DFT results

r²SCAN gives Sc3Se2SF3 [No. 155] (remark: without LO-TO splitting) an ω_max(Γ) of 379 cm^-1.
r²SCAN predicts that RbNaMgO2 [No. 15] (remark: without LO-TO splitting) has an ω_max(Γ) of 572 cm^-1.
HSE gives Be2Mg2OTe3 [No. 115] (remark: without LO-TO splitting) an ω_max(Γ) of 552 cm^-1.
GGA-PBEsol gives K2PbO3 [Cmc21] (remark: without LO-TO splitting) an ω_max(Γ) of 578 cm^-1.
r²SCAN predicts that GaAl3P2Sb2 [No. 8] (remark: without LO-TO splitting) has an ω_max(Γ) of 425 cm^-1.
GGA-PBEsol gives VAgGa [No. 129] (remark: without LO-TO splitting) an ω_max(Γ) of 318 cm^-1.
HSE predicts that barium orthogermanate (Ba2GeO4) [No. 139] (under uniaxial strain of -1% in the [001] direction) (remark: without LO-TO splitting) has an ω_max(Γ) of 559 cm^-1.
rVV10 gives AgBrCl [No. 11] (uniaxially strained by +2% along [010], zero transverse strain) (remark: without LO-TO splitting) an ω_max(Γ) of 216 cm^-1.
PET-OMAD-S (machine-learned potential) predicts that Al6P2AsSb3 [No. 156] (remark: without LO-TO splitting) has an ω_max(Γ) of 416 cm^-1.
GGA-PBEsol gives L21 MnRh2Al (remark: without LO-TO splitting) an ω_max(Γ) of 308 cm^-1.
r2SCAN+D3(BJ) predicts that InAl3Se4 [No. 186] (at a pressure of 1.5 GPa) (remark: without LO-TO splitting) has an ω_max(Γ) of 467 cm^-1.
r2SCAN+rVV10 predicts that InGeSbSe4 [R3m] (remark: without LO-TO splitting) has an ω_max(Γ) of 220 cm^-1.
GGA-PBEsol predicts that PbCaS2 [No. 166] (remark: without LO-TO splitting) has an ω_max(Γ) of 250 cm^-1.
GGA-PBEsol gives hafnium monoboride (HfB) [No. 63] (remark: without LO-TO splitting) an ω_max(Γ) of 629 cm^-1.
HSE gives MgLi2SnTe4 [No. 82] (at a pressure of 1 GPa) (remark: without LO-TO splitting) an ω_max(Γ) of 340 cm^-1.
r²SCAN gives manganese aluminum (MnAl) [No. 221] (-1% (111) biaxial strain) (remark: without LO-TO splitting) an ω_max(Γ) of 321 cm^-1.
GGA-PBEsol predicts that Rh2PtAl3 [No. 123] (remark: without LO-TO splitting) has an ω_max(Γ) of 357 cm^-1.
r2SCAN+D3(BJ) predicts that TiZrSnS6 [Cm] (remark: without LO-TO splitting) has an ω_max(Γ) of 364 cm^-1.
HSEsol gives Ta2AuMg [P4/mmm] (remark: without LO-TO splitting) an ω_max(Γ) of 292 cm^-1.
GGA-PBEsol predicts that MgYZn2Pb [I-4m2] (remark: without LO-TO splitting) has an ω_max(Γ) of 265 cm^-1.
GGA-PBEsol gives lanthanum lutetium oxide (LaLuO3) [No. 187] (remark: without LO-TO splitting) an ω_max(Γ) of 624 cm^-1.
rVV10 gives Ge3S3SeTe2 [No. 157] (cell parameters taken from Hf3S3SeTe2) (remark: without LO-TO splitting) an ω_max(Γ) of 262 cm^-1.
r²SCAN predicts that RbCsI2O6 [No. 6] (remark: without LO-TO splitting) has an ω_max(Γ) of 798 cm^-1.
GGA-PBEsol predicts that Cd2HgCu2S5 [No. 160] (remark: without LO-TO splitting) has an ω_max(Γ) of 312 cm^-1.
GGA-PBEsol predicts that aluminum vanadate (AlVO4) [No. 13] (remark: without LO-TO splitting) has an ω_max(Γ) of 835 cm^-1.
HSE03 predicts that Ir2CdAl [P4/mmm] (on the lattice of Ir2ZnAl) (remark: without LO-TO splitting) has an ω_max(Γ) of 412 cm^-1.
PET-OMAD-S (machine-learned potential) gives Cs2CaCdSb2 [No. 115] (remark: without LO-TO splitting) an ω_max(Γ) of 199 cm^-1.
r²SCAN gives Sr2TaNbO7 [No. 8] (-3% (001) biaxial strain) (remark: without LO-TO splitting) an ω_max(Γ) of 892 cm^-1.
r²SCAN predicts that Ag2PbBr4 [No. 12] (+1.5% (010) biaxial strain, out-of-plane dimension fixed) (remark: doubtful: it relaxed to a cell whose proportions differ from the given one's by over 8%; without LO-TO splitting) has an ω_max(Γ) of 149 cm^-1.
rVV10 predicts that InGeS3 [No. 162] (remark: without LO-TO splitting) has an ω_max(Γ) of 335 cm^-1.
GGA-PBEsol predicts that magnesium indium selenide (MgIn2Se4) [No. 111] (remark: without LO-TO splitting) has an ω_max(Γ) of 292 cm^-1.
PET-MAD-S 1.6+D3(BJ) (machine-learned potential) gives TlNa2CuO2 [No. 107] (remark: without LO-TO splitting) an ω_max(Γ) of 640 cm^-1.